First-principles data

AlN(0001), with three F for every four top Al atoms, surface Al atom (bonded to F and 3 N; 1.7 Å below the adsorbate-free surface's top heavy atom; one of 2 alike) beside intact adsorbed TiCl4, coverage 1.00 per nm² by r²SCAN ΔSCF on r²SCAN+rVV10 geometries (remark: its lab check passed, but had no case like this; the slab has an unscreened polarization field; the slab's own field lowers the top's lines by roughly 0.55 eV against the substrate's; a bond of the surface opens) → Al 2p3/2 relative binding energy (substrate line set to zero) -0.30 eV, initial-state component of the Al 2p3/2 binding energy shift with respect to the substrate line -0.68 eV
Si(100)-(2×1) with one OH and one H coadsorbed on each dimer in a non-alternating arrangement along the row, Al atom (in C6H19AlN3; bonded to 3 N, and to O of the surface) of reacted Al(NMe2)3 (turned into C6H19AlN3 (with H from the slab, on O)), 0.85 nm⁻² coverage by PBEsol ΔSCF on r²SCAN+rVV10 geometries (remark: not checked against measurements; the surface is metastable, as it has a lower form; other products may be lower) → core-level Al 2p3/2 binding-energy shift (relative to Al bonded to 3 N in gaseous Al(NMe2)3) -0.73 eV
clean amorphous Al2O3 surface, surface Al atom (bonded to 3 O, and to N of the adsorbate; 0.2 Å below the adsorbate-free surface's top heavy atom) beside intact adsorbed NH3, 0.90 nm⁻² coverage by PBEsol ΔSCF on r²SCAN+rVV10 geometries (remark: one small patch, and a learned potential made the glass) → Al 2p3/2 relative binding energy (substrate line set to zero) -0.54 eV
clean (001) face of HfO2 in the monoclinic phase, Al atom (bonded to 3 C, and to O of the surface) of intact adsorbed AlMe3, 0.95 nm⁻² coverage by HSE06 ΔSCF on r²SCAN+rVV10 geometries (remark: not checked against measurements; the surface is metastable, as it has a lower form; at best metastable, as a reacted form is lower) → E_B(Al 2p3/2) − E_B(Al 2p3/2, Al bonded to 3 C in gaseous AlMe3) -1.13 eV
β-Si3N4(0001) with 6.0 F and 6.0 NH per nm², Al atom (in C4H10Al; bonded to 2 C, and to 2 F of the surface) of reacted AlEt3 (split into C4H10AlF (with F from the slab, on F) and C2H5 (on Si)), coverage 0.67 per nm² by HSE06 ΔSCF on r²SCAN+rVV10 geometries (remark: not checked against measurements; other products may be lower) → Al 2p3/2 core-level shift relative to Al bonded to 3 C in gas-phase AlEt3 -0.01 eV